First-principles data

monoclinic HfO2(001) between TaN(001) electrodes, Hf atom (bonded to 5 O at 1.98 to 2.68 Å and 1 N at 2.10 Å; 2.6 Å from the defect's centre; 2.5 Å into the monoclinic HfO2(001) from the electrode's outer plane) at an O vacancy (1.9 Å into the monoclinic HfO2(001) from the electrode's outer plane) in a stack by LAK ΔSCF on r²SCAN geometries (remark: atoms' shifts narrowly missed their lab check; one small model of the interface; the stack has a lower, rebuilt form; atoms move off their sites; the oxide's binding energies are probably too high) -> Hf 4f binding-energy shift from gaseous HfF4 (Fermi-level reference for the solid, vacuum-level reference for the gas) -9.28 eV
m-HfO2(010) clad between Pt(111) electrode layers, Hf atom (bonded to 6 O at 1.98 to 2.69 Å and 1 F at 2.13 Å; bonded to the added F; 3.0 Å into the monoclinic HfO2(010) from the electrode's outer plane) at interstitial F (1.9 Å into the monoclinic HfO2(010) from the electrode's outer plane) in a stack by LAK ΔSCF on r²SCAN geometries (remark: atoms' shifts narrowly missed their lab check; one small model of the interface; the oxide's binding energies are probably too high) -> Hf 4f binding-energy shift from gaseous HfF4 (Fermi-level reference for the solid, vacuum-level reference for the gas) -8.89 eV